Computed values

## TaCoSi (F-43m)
M06-SX results
V/N: 14 Å3/atom